DFT results

HISS run on oxygen vacancy with 2 adjacent Hf replaced by 2 La near the interface between amorphous HfO2 and amorphous SiO2, 2.7 Å into the amorphous HfO2 from interface 1 (remark: one site in one model; includes a wider rearrangement of the stack; a lower structure may be missing; a hybrid's energy for a metal is a doubtful reference; not checked against measurements) finished: passivation reaction energy (negative if exothermic) exchanging atoms with double hcp La and hcp Hf (Fermi level at mid-gap of amorphous HfO2) = -0.11 eV